formula & system & method & remark & BE(Cl 2p3/2) relative to E$_{vac}$ of the surface prior to adsorption (single-line experimental calibration) [eV] \\
\hline
clean monoclinic HfO$_2$(001) slab & Cl atom (bonded to Si; Cl-Si 2.03 Å; one of 2 alike) of intact adsorbed Si2Cl6, 0.95 nm⁻² coverage & PBEsol ΔSCF on r2SCAN+rVV10 geometries & its lab check passed, but had no case like this; the surface is metastable, as it has a lower form; at best metastable, as a reacted form is lower & 204.88 \\